Calculated properties

## 3C-silicon carbide, (110) surface, 9.3 Å thick hydrogen-passivated film
r2SCAN meta-GGA results
ionization potential (IP): 5.3 eV

## monoclinic KS₂Sb (space group C2/c), (001) surface, 11.7-Å-thick slab
r2SCAN meta-GGA results
ionization potential (IP): 4.9 eV

## monoclinic Sb₄Se₃Te₃ (space group Cm), sheet, 1-layer-thick film
DFT-LDA results
remark: doubtful
ionization potential (IP): 5.5 eV

## tetragonal NaPZn (space group P4/nmm), (100) surface, 12.0-Å-thick slab
DFT (PBEsol) results
ionization potential (IP): 3.7 eV

## zinc-blende GaAs (space group F-43m), (110) surface, 10.2 Å film
HSE06@PBE results
ionization potential (IP): 5.3 eV
experiment: ionisation energy = 5.49 eV ((110) face, photothreshold)

## monoclinic GeSb₂SeTe₃ (space group Cm), sheet, 1-layer-thick film
r²SCAN+rVV10 results
remark: doubtful
ionization potential (IP): 4.9 eV

## trigonal lanthanum lutetium oxide (space group P3m1), (11-20) surface, 3.8-Å-thick slab
DFT (PBE) results
ionization potential (IP): 4.6 eV

## hexagonal mercury sulfide (space group P6₃mc), (10-10) surface, 3.6-Å-thick slab
DFT-LDA results
ionization potential (IP): 5.0 eV
experiment: HgS (phase not stated): ionisation energy = 5.9 eV (photoelectric threshold)

## monoclinic Ge₂STe (space group Cm), (010) surface, 6.0-Å-thick slab
DFT-LDA results
ionization potential (IP): 5.3 eV

## monoclinic AgHfRbTe₃ (space group P2₁/m), (010) surface, 4.2-Å-thick slab
PW91 results
ionization potential (IP): 5.1 eV

## rhombohedral Bi₂SSeTe (space group R3m), sheet, N = 2 layers
HSE06@PBE results
remark: doubtful
ionization potential (IP): 5.7 eV

## rhombohedral AlAsGaSb (space group R3m), (11-20) surface, 8.4-Å-thick slab
PBEsol+D3(BJ) results
ionization potential (IP): 4.9 eV